Calculated properties

rhombohedral W₂Ta₃V₂C₇ (R3m) by r²SCAN -> density ρ 12.56 g/cc, mean NN distance 2.163 Å, lattice parameter along the a axis 3.088 Å, c lattice constant 52.66 Å, W-site bond length averaged over the 6 nearest neighbours 2.184 Å
tetragonal PbNi₅As (P4/mmm) by HISS -> D(E) averaged from about 0.2 eV below to about 0.2 eV above EF 0.373 states/eV per atom
tetragonal Sr₂TeSe₂ (I4/mmm) by DFT-LDA -> computed min. direct gap 1.222 eV
monoclinic ScO₂ (scandium dioxide) (C2/m) by HSE (remark: doubtful) -> hole eff. mass (directional harmonic avg.) 2.383 m_e
tetragonal HfCaN₂ (P4/nmm) by r2SCANh -> computed min. direct gap 2.902 eV, median optical transition energy 7.073 eV
Ba3SrW2O6F8 (P1) by PET-OMat-S (machine-learned potential) -> lowest optical phonon frequency at Γ (imaginary shown as negative) 55.12 cm⁻¹
triclinic Al₂MoNbTi (P1̄), uniaxial strain ε = -1% along [001] by r²SCAN -> longest Al–neighbour distance in the first coordination sphere 3.121 Å, average Poisson strain 0.354 %
MgCd2Zn4Te7 (R3m), at 4 GPa by PET-OMat-S+D3(BJ) (machine-learned potential) -> volume 28.4 Å^3/atom
orthorhombic Ni₃PtCo₂Fe₄ (Amm2), P = 9 GPa by r²SCAN -> lattice parameter along the a axis 3.492 Å, b lattice parameter 3.606 Å, c lattice constant 17.78 Å, density ρ 10.57 g/cc, mean NN distance 2.466 Å, shortest Ni nearest-neighbour distance 2.433 Å
cubic GaRuMnNb (F4̄3m), ε_biax = -1.5% in the (001) plane by GGA-PBEsol -> local orbital moment on the most magnetic species 0.038 Bohr magnetons, E_strained − E_unstrained 6.017 meV atom⁻¹, average in-plane normal stress (+ tensile, − compressive) -4.629 GPa
orthorhombic SnGaFe₄Os₂ (Amm2) by LAK -> D(E) averaged from about 0.2 eV below to about 0.2 eV above EF 0.419 states/eV per atom, spin polarization near the Fermi level -22.02 %, max. atomic spin moment ms 2.904 Bohr magnetons
Mo3Se2S2 (C2/m) by MACE-MPA-0 (machine-learned potential) -> volume 17.5 Å^3/atom